Simulation summary

r²SCAN gives a Bi-vacancy complex in Ge (lowest-energy configuration for each charge state) a V_rel (q = 0) of -4.0 Å^3, a minimum dE_f/dε over defect orientations for biaxial tensile strain in the (001) plane, charge state 0 of -10 meV/%, a maximum dE_f/dε over defect orientations for biaxial tensile strain in the (001) plane, charge state 0 of 40 meV/%, a strain derivative of the defect formation energy for uniaxial stress along [110] (tensile strain positive), charge state 0, minimum over defect orientations of -12 meV/% and a strain sensitivity of the defect formation energy under [110] uniaxial tensile stress, signed maximum over orientations (q = 0) of 38 meV/%.

GGA-PBEsol predicts that P on the Si site complexed with a Si monovacancy in 3C-CSi (in the lowest-energy configuration along its migration path) (remark: a rival form or path lies close; not checked against measurements) has a V_rel (q = 0) of -9.8 Å^3.

DD-r2SCAN gives C on the P site complexed with a P monovacancy in InP (lowest-energy configuration for each charge state) a V_rel (q = 0) of -30.5 Å^3, a minimum dE_f/dε over defect orientations for biaxial tensile strain in the (001) plane, charge state 0 of 86 meV/%, a maximum dE_f/dε over defect orientations for biaxial tensile strain in the (001) plane, charge state 0 of 168 meV/%, a strain derivative of the defect formation energy for uniaxial stress along [110] (tensile strain positive), charge state 0, minimum over defect orientations of 26 meV/% and a strain sensitivity of the defect formation energy under [110] uniaxial tensile stress, signed maximum over orientations (q = 0) of 126 meV/%.

r²SCAN predicts that diffusion of interstitial S in tetragonal Al3Ti (I4/mmm) (at the energy maximum along the 3D migration pathway, 4 Al and 1 Ti around S, host Al pushed off regular sites) (remark: rough, from a coarse k-mesh) has a defect relaxation volume of 21.2 Å^3.